Relaxed structures from a DFT study of interstitial F at the As core of the 90° Shockley partial in GaAs (F-43m)

They can include metastable forms and reference structures, such as a clean host or a free molecule. Learned potentials proposed many of the starting structures, and made any amorphous part.

The defect in the dipole's cell (As288FGa288, charge -2, net moment 1 μB), relaxed in r2SCAN:
577
Lattice="19.6274 -19.6999 0.0151 21.968 19.6999 -0.0305 0 0 16.0337" pbc="T T T"
As 20.457 -16.83 0.025
Ga 22.742 -15.998 0.018
As 15.687 -13.539 0.016
As 22.641 -13.541 0.01
Ga 18.007 -12.715 0.015
As 10.977 -10.267 0.017
As 17.967 -10.255 0.009
Ga 20.286 -9.439 0.004
As 20.307 -6.983 0.004
Ga 22.624 -6.16 -0.002
Ga 8.588 -6.122 0.014
Ga 15.689 -6.142 0
As 8.495 -3.665 0.017
As 22.725 -3.705 0
Ga 3.809 -2.881 0.02
Ga 18.167 -2.869 0.001
As 18.508 -0.423 0.002
Ga 20.828 0.418 -0.007
As 35.458 2.809 0.017
As 21.151 2.866 -0.009
Ga 30.567 3.57 0.02
Ga 37.767 3.702 0.002
Ga 16.655 3.762 -0.008
As 23.595 6.146 -0.012
As 30.606 6.068 -0.006
As 16.717 6.202 -0.013
Ga 32.938 6.938 -0.006
Ga 19.017 6.993 -0.012
Ga 25.929 6.952 -0.015
As 19.022 9.443 -0.013
As 25.953 9.416 -0.013
Ga 28.279 10.237 -0.013
Ga 21.327 10.251 -0.014
As 14.378 12.69 -0.018
As 21.277 12.707 -0.014
As 28.245 12.706 -0.016
Ga 23.584 13.521 -0.014
As 23.473 15.979 -0.014
Ga 18.835 16.795 -0.024
Ga 31.897 -2.932 0.097
As 3.477 -0.427 0.096
Ga 1.15 0.411 0.054
Ga 7.912 0.393 0.06
Ga 13.885 0.624 0.267
As 32.581 -0.608 0.864
Ga 11.644 0.613 1.301
Ga 12.169 -6.051 1.941
As 12.229 -3.569 1.85
As 34.816 -0.625 1.874
As 28.717 -0.469 1.884
As 10.981 2.935 1.892
Ga 8.713 7.011 1.938
As 17.003 -16.822 2.023
Ga 19.303 -15.99 2.024
As 19.182 -13.537 2.014
As 26.057 -13.511 1.985
Ga 14.475 -12.751 2.018
Ga 21.487 -12.717 2.009
As 14.464 -10.266 2.008
As 21.442 -10.263 2.004
As 28.308 -10.26 1.978
Ga 30.615 -9.502 1.981
Ga 9.815 -9.395 2.021
Ga 16.797 -9.436 2.014
Ga 23.744 -9.433 2.001
As 30.6 -7.079 1.978
As 16.827 -6.968 2.018
As 23.761 -6.984 1.998
As 9.822 -6.902 2.012
Ga 19.162 -6.155 2.01
Ga 26.068 -6.172 1.985
As 5.022 -3.687 2.03
As 19.278 -3.696 2.017
As 26.148 -3.721 1.979
Ga 35.112 -3.062 2.023
Ga 21.615 -2.866 2.005
Ga 28.457 -2.931 1.975
Ga 14.67 -2.807 1.978
As 21.915 -0.416 2.009
Ga 17.493 0.417 2.036
Ga 24.261 0.412 1.986
Ga 39.296 0.422 2.007
As 4.254 2.864 2.006
As 17.73 2.876 1.999
As 24.636 2.857 1.994
Ga 34.154 3.554 2.004
Ga 6.505 3.749 1.961
Ga 20.044 3.695 2.009
Ga 27.012 3.658 1.987
Ga 13.225 3.824 1.962
As 27.095 6.126 1.994
As 34.108 6.062 1.993
As 13.281 6.241 1.99
As 20.14 6.154 1.999
Ga 29.443 6.93 2.005
Ga 15.579 7.008 1.99
Ga 22.458 6.965 2.005
As 15.572 9.448 1.989
As 22.478 9.427 1.999
As 29.465 9.42 1.995
Ga 24.798 10.24 2.002
Ga 17.868 10.25 1.994
As 17.818 12.697 1.993
As 24.761 12.707 1.998
Ga 20.108 13.519 1.991
Ga 27.078 13.549 1.997
As 19.991 15.972 1.987
Ga 22.276 16.803 1.986
As 21.979 19.264 2.004
Ga 32.89 -6.306 2.058
As 32.85 -3.889 2.12
Ga 7.34 -2.8 2.066
As 15.203 -0.397 2.059
Ga 4.664 0.415 2.082
As 31.693 2.778 2.077
As 7.043 -0.346 2.21
Ga 30.965 0.409 2.335
As 11.749 -0.361 3.628
Ga 11.182 -2.749 3.91
Ga 27.634 0.39 3.879
Ga 9.868 3.799 3.922
As 9.855 6.229 3.934
As 20.454 -16.833 4.027
Ga 22.744 -16.003 4.025
As 22.628 -13.552 4.013
As 15.693 -13.539 4.015
Ga 18.012 -12.718 4.015
Ga 24.918 -12.727 4.004
As 10.984 -10.257 4.019
As 17.974 -10.259 4.011
As 24.865 -10.284 4.001
Ga 27.158 -9.481 3.987
Ga 13.305 -9.385 4.002
Ga 20.292 -9.441 4.007
As 27.142 -7.052 3.992
As 20.318 -6.985 4.005
As 13.316 -6.897 3.98
Ga 29.451 -6.338 3.98
Ga 22.631 -6.154 3.999
Ga 15.67 -6.107 4.019
Ga 8.668 -6.008 4.024
As 29.432 -3.93 3.967
As 22.74 -3.701 3.998
As 15.758 -3.641 4.028
As 8.693 -3.501 4.031
Ga 3.779 -2.891 4.023
Ga 25.062 -2.882 3.984
Ga 18.138 -2.847 4.018
As 3.448 -0.433 4.029
As 25.326 -0.428 4.008
As 38.12 -0.431 3.963
Ga 1.128 0.409 4.021
Ga 14.046 0.4 4.043
Ga 35.759 0.414 3.98
As 28.175 2.81 3.999
As 14.294 2.874 3.951
As 21.177 2.863 4.015
As 35.449 2.859 3.99
As 7.586 2.992 3.989
Ga 16.59 3.694 3.994
Ga 23.532 3.667 4.032
Ga 37.776 3.702 3.982
As 23.617 6.136 4.011
As 30.605 6.116 4.04
As 16.686 6.152 3.994
Ga 25.957 6.938 4.023
Ga 12.145 7.019 3.99
Ga 18.989 6.968 4.001
Ga 32.952 6.95 3.999
As 12.13 9.443 3.989
As 19.007 9.424 4
As 25.982 9.42 4.007
Ga 14.435 10.21 4.014
Ga 21.311 10.244 4.001
Ga 28.306 10.28 4.001
As 14.406 12.637 4.043
As 21.264 12.702 3.999
As 28.305 12.768 3.995
Ga 16.679 13.483 4.017
Ga 23.569 13.518 3.997
As 23.448 15.974 3.995
Ga 18.842 16.809 3.996
As 36.224 -3.772 4.056
Ga 31.661 -3.067 4.099
As 18.502 -0.404 4.085
Ga 20.857 0.412 4.056
Ga 30.582 3.641 4.067
Ga 8.079 0.603 4.295
As 31.116 -0.673 4.523
Ga 10.314 0.599 5.331
As 28.893 -0.666 5.69
As 10.952 2.922 5.904
As 16.981 -16.821 6.025
Ga 19.289 -16 6.026
As 19.174 -13.543 6.023
As 26.051 -13.513 6.021
Ga 14.532 -12.687 6.018
Ga 21.479 -12.728 6.019
As 21.43 -10.274 6.014
As 28.306 -10.268 5.99
As 14.494 -10.222 6.003
Ga 30.609 -9.485 6.008
Ga 9.822 -9.392 6.024
Ga 16.822 -9.417 6.013
Ga 23.731 -9.45 6.003
As 30.584 -7.063 6.009
As 16.847 -6.96 6.006
As 23.738 -7.004 6.005
As 9.823 -6.902 6.025
Ga 32.868 -6.254 6.046
Ga 19.179 -6.151 6.009
Ga 26.04 -6.201 5.997
Ga 12.168 -6.049 6.004
As 26.069 -3.761 6.01
As 4.998 -3.714 6.017
As 19.294 -3.699 6.002
As 12.216 -3.563 6.003
Ga 28.377 -3.065 5.962
Ga 21.629 -2.869 6.009
Ga 35.028 -2.921 6.026
Ga 7.301 -2.82 6.014
As 34.777 -0.452 6.005
As 22 -0.432 6.028
Ga 39.246 0.417 5.992
As 24.682 2.814 6.036
As 4.244 2.867 6.018
As 17.701 2.872 6.007
As 31.963 2.864 6.016
Ga 27.074 3.579 6.046
Ga 6.508 3.749 6.018
Ga 13.241 3.719 5.965
Ga 20.029 3.683 6.008
Ga 34.276 3.72 6.008
As 20.131 6.146 6.004
As 27.123 6.077 6.034
As 13.264 6.169 5.981
As 34.183 6.18 6.001
Ga 8.715 6.998 5.955
Ga 15.562 6.968 6.003
Ga 22.45 6.961 6.005
Ga 29.447 6.955 6.041
As 15.573 9.41 6.014
As 22.473 9.423 6.002
As 29.466 9.436 6.015
Ga 17.864 10.239 6.01
Ga 24.793 10.235 6.003
As 17.823 12.689 6.021
As 24.752 12.697 5.998
Ga 20.107 13.531 6.004
Ga 27.066 13.53 5.995
As 19.995 15.989 6.008
Ga 22.281 16.818 6.003
As 21.976 19.279 5.999
As 32.8 -3.818 6.089
Ga 14.625 -2.776 6.055
As 6.756 -0.409 6.097
Ga 24.371 0.343 6.131
Ga 4.478 0.404 6.062
Ga 17.302 0.426 6.071
Ga 32.515 0.455 6.127
As 14.911 -0.326 6.196
As 10.202 -0.39 7.638
Ga 10.806 -2.778 7.913
Ga 9.881 3.772 7.922
As 20.443 -16.833 8.036
Ga 22.731 -16.006 8.031
As 22.628 -13.551 8.024
As 15.704 -13.516 8.029
Ga 18.018 -12.706 8.028
Ga 24.908 -12.694 8.013
As 24.864 -10.258 8.011
As 11.001 -10.222 8.032
As 17.972 -10.247 8.024
Ga 27.165 -9.462 7.994
Ga 13.33 -9.394 8.011
Ga 20.288 -9.439 8.019
As 20.306 -6.985 8.019
As 27.151 -7.03 8.004
As 13.354 -6.927 7.987
Ga 29.452 -6.261 8.009
Ga 22.62 -6.168 8.014
Ga 8.591 -6.123 8.033
Ga 15.701 -6.129 8.014
As 29.434 -3.838 8.008
As 8.497 -3.666 8.035
As 15.817 -3.676 8.008
As 22.716 -3.722 8.012
As 36.176 -3.721 8.035
Ga 3.81 -2.877 8.035
Ga 18.176 -2.864 8.012
Ga 25.001 -2.819 8.007
As 25.655 -0.486 8.015
As 18.514 -0.421 8.008
As 38.162 -0.415 8.017
Ga 29.151 0.348 7.974
Ga 20.841 0.406 7.992
Ga 35.83 0.434 8.031
As 28.429 2.749 8.002
As 7.639 2.874 7.999
As 21.166 2.858 8.007
As 35.474 2.889 8.017
As 14.366 3.005 8.003
Ga 23.518 3.675 8.011
Ga 30.751 3.652 8.041
Ga 37.785 3.723 8.005
Ga 16.649 3.759 8.012
As 23.603 6.138 8.009
As 30.681 6.125 8.025
As 9.848 6.205 7.955
As 16.714 6.196 8.012
Ga 25.942 6.934 8.013
Ga 12.144 6.989 7.982
Ga 19.012 6.993 8.008
Ga 32.994 7 8.012
As 12.13 9.419 7.989
As 19.023 9.442 8.011
As 25.96 9.404 8.009
Ga 14.424 10.225 8.012
Ga 28.282 10.238 8.023
Ga 21.324 10.259 8.006
As 14.385 12.663 8.029
As 21.278 12.715 8.005
As 28.247 12.707 8.009
Ga 16.655 13.523 8.011
Ga 23.584 13.531 8.004
As 23.474 15.987 8.001
Ga 18.817 16.823 8.006
Ga 31.66 -2.916 8.054
As 3.464 -0.424 8.103
As 31.509 -0.444 8.079
Ga 1.127 0.409 8.053
Ga 7.914 0.393 8.076
Ga 13.879 0.625 8.284
Ga 11.641 0.614 9.32
As 12.23 -3.569 9.868
Ga 24.301 0.34 9.863
As 10.977 2.937 9.911
As 16.994 -16.811 10.042
Ga 19.295 -15.991 10.041
As 19.178 -13.538 10.033
As 26.055 -13.511 10.002
Ga 14.535 -12.684 10.039
Ga 21.481 -12.727 10.028
As 21.429 -10.276 10.023
As 28.307 -10.258 9.996
As 14.494 -10.218 10.027
Ga 23.727 -9.458 10.021
Ga 30.615 -9.488 10.005
Ga 9.82 -9.397 10.046
Ga 16.82 -9.409 10.032
As 30.588 -7.065 10.009
As 23.728 -7.018 10.02
As 9.824 -6.903 10.033
As 16.837 -6.949 10.035
Ga 26.027 -6.221 10.015
Ga 32.857 -6.209 10.032
Ga 12.171 -6.051 9.96
Ga 19.17 -6.147 10.026
As 26.037 -3.79 9.999
As 32.775 -3.77 10.044
As 5.024 -3.682 10.046
As 19.279 -3.692 10.032
Ga 28.334 -3.092 10.043
Ga 21.614 -2.867 10.012
Ga 35.016 -2.89 10.039
Ga 14.671 -2.808 9.993
As 21.925 -0.425 10.001
Ga 17.489 0.413 10.041
Ga 39.29 0.433 10.008
As 24.683 2.805 9.982
As 4.249 2.865 10.021
As 17.726 2.871 10.013
Ga 27.093 3.563 9.979
Ga 6.502 3.75 9.977
Ga 20.038 3.689 10.009
Ga 34.292 3.723 10.036
Ga 13.22 3.827 9.98
As 20.138 6.149 10.009
As 27.129 6.062 9.987
As 13.276 6.246 10.008
As 34.186 6.18 10.018
Ga 29.472 6.896 10.04
Ga 8.712 7.013 9.957
Ga 15.577 7.006 10.014
Ga 22.453 6.969 10.008
As 15.573 9.445 10.019
As 22.478 9.431 10.009
As 29.476 9.397 10.022
Ga 24.797 10.248 10.009
Ga 17.865 10.258 10.009
As 17.818 12.708 10.008
As 24.763 12.713 10.009
Ga 20.107 13.531 10.006
Ga 27.079 13.555 10.015
As 19.993 15.985 10
Ga 22.278 16.811 10
As 21.974 19.27 10.009
Ga 7.342 -2.799 10.082
As 15.199 -0.399 10.071
As 34.749 -0.426 10.057
Ga 4.662 0.417 10.089
Ga 32.418 0.4 10.115
As 31.989 2.835 10.051
As 28.767 -0.692 10.193
As 7.042 -0.344 10.223
As 11.751 -0.362 11.647
As 30.772 -0.559 11.672
Ga 11.183 -2.751 11.929
Ga 9.868 3.805 11.941
As 20.45 -16.831 12.045
Ga 22.74 -16.004 12.043
As 22.626 -13.554 12.033
As 15.711 -13.519 12.042
Ga 18.024 -12.707 12.04
Ga 24.916 -12.731 12.023
As 10.982 -10.269 12.045
As 17.978 -10.251 12.033
As 24.861 -10.29 12.022
Ga 27.155 -9.488 12.009
Ga 13.304 -9.389 12.025
Ga 20.293 -9.44 12.03
As 27.135 -7.065 12.017
As 20.311 -6.987 12.027
As 13.314 -6.9 12.001
Ga 29.442 -6.343 12.03
Ga 22.622 -6.162 12.024
Ga 15.669 -6.109 12.038
Ga 8.668 -6.01 12.043
As 29.402 -3.952 12.036
As 22.719 -3.713 12.021
As 36.207 -3.727 12.014
As 15.756 -3.643 12.047
As 8.694 -3.502 12.049
Ga 3.781 -2.887 12.037
Ga 18.137 -2.85 12.033
Ga 25.036 -2.899 12.024
Ga 31.555 -2.894 11.977
As 3.455 -0.43 12.039
As 25.224 -0.446 11.974
As 38.215 -0.411 12.021
Ga 27.52 0.344 12.015
Ga 1.139 0.413 12.024
Ga 20.841 0.411 12.03
Ga 35.904 0.459 11.992
As 28.185 2.751 12.019
As 14.294 2.873 11.967
As 21.174 2.86 12.008
As 35.487 2.895 12.04
As 7.585 2.996 12.007
Ga 30.645 3.449 12.046
Ga 16.59 3.69 12.009
Ga 23.527 3.665 11.981
Ga 37.798 3.726 12.025
As 30.636 5.995 12.048
As 16.687 6.148 12.013
As 23.615 6.135 12
As 9.856 6.236 11.953
Ga 25.955 6.938 11.986
Ga 32.951 6.934 12.025
Ga 12.146 7.03 12.01
Ga 18.99 6.965 12.01
As 19.01 9.42 12.007
As 25.982 9.42 12
As 12.13 9.456 12.01
Ga 21.311 10.244 12.01
Ga 14.423 10.259 12.017
Ga 28.309 10.275 12.012
As 14.384 12.7 12.019
As 21.267 12.701 12.008
As 28.306 12.765 12.011
Ga 16.666 13.523 12.008
Ga 23.571 13.52 12.008
As 23.453 15.976 12.006
Ga 18.842 16.824 12.004
As 18.492 -0.407 12.09
Ga 14.049 0.398 12.059
Ga 8.078 0.607 12.31
Ga 10.314 0.601 13.346
As 28.723 -0.54 13.881
As 10.953 2.924 13.92
As 19.181 -13.539 14.047
As 26.056 -13.508 14.041
Ga 14.509 -12.716 14.04
Ga 21.485 -12.723 14.041
As 21.436 -10.269 14.036
As 28.315 -10.258 14.011
As 14.479 -10.245 14.025
Ga 30.617 -9.471 14.036
Ga 9.815 -9.403 14.043
Ga 16.81 -9.43 14.033
Ga 23.736 -9.444 14.025
As 16.837 -6.97 14.027
As 23.746 -6.998 14.028
As 30.606 -7.047 14.04
As 9.82 -6.91 14.045
Ga 19.169 -6.158 14.029
Ga 26.05 -6.195 14.022
Ga 32.866 -6.164 14.024
Ga 12.164 -6.055 14.024
As 26.115 -3.757 14.029
As 4.996 -3.713 14.032
As 19.283 -3.703 14.026
As 32.78 -3.715 13.99
As 12.215 -3.567 14.022
Ga 21.617 -2.876 14.025
Ga 28.404 -2.935 14.004
Ga 35.046 -2.921 14.005
Ga 7.3 -2.819 14.031
As 34.853 -0.457 13.972
As 21.926 -0.428 14.035
Ga 24.242 0.414 14.016
Ga 39.342 0.428 14.012
As 4.246 2.87 14.035
As 17.705 2.869 14.02
As 24.636 2.857 14.011
Ga 13.245 3.719 13.981
Ga 20.031 3.681 14.009
Ga 27.012 3.662 13.993
Ga 6.509 3.752 14.037
As 20.134 6.144 14.013
As 27.095 6.129 14.008
As 34.155 6.125 14.031
As 13.267 6.169 13.996
Ga 29.448 6.918 14.015
Ga 8.719 7.006 13.976
Ga 15.559 6.983 14.012
Ga 22.453 6.957 14.005
As 15.566 9.431 14.014
As 22.474 9.419 14.011
As 29.466 9.411 14.016
Ga 17.866 10.238 14.01
Ga 24.792 10.231 14.005
As 17.824 12.686 14.002
As 24.751 12.695 14.008
Ga 20.111 13.523 14.013
Ga 27.065 13.531 14.007
As 20.001 15.979 14.007
Ga 22.288 16.812 14.016
As 22.039 19.278 14.023
As 16.996 -16.82 14.061
Ga 19.298 -15.994 14.055
Ga 14.624 -2.779 14.073
As 6.756 -0.408 14.113
Ga 4.478 0.406 14.079
Ga 17.308 0.424 14.087
As 31.915 2.712 14.119
Ga 34.24 3.653 14.054
F 31.521 -0.94 14.248
As 14.916 -0.329 14.213
Ga 32.67 0.418 14.654
As 10.201 -0.389 15.654
Ga 10.805 -2.778 15.93
Ga 27.722 0.38 15.89
Ga 9.883 3.771 15.939
Ga 24.92 -12.676 16.032
As 24.887 -10.234 16.029
Ga 13.307 -9.423 16.031
Ga 27.191 -9.426 16.013
As 27.207 -6.981 16.02
As 13.342 -6.949 16.006
Ga 29.511 -6.163 16.026
As 36.203 -3.781 16.001
As 15.81 -3.686 16.028
As 29.577 -3.707 16.014
Ga 25.041 -2.876 16.017
As 25.36 -0.431 16.001
As 38.261 -0.437 16.017
Ga 35.956 0.364 15.968
As 28.155 2.819 15.999
As 7.641 2.874 16.016
As 14.373 3.003 16.019
Ga 23.493 3.687 16.019
As 9.851 6.204 15.972
Ga 12.149 6.984 15.999
As 12.138 9.412 16.005
Ga 14.421 10.246 16.012
Ga 16.673 13.481 16.005
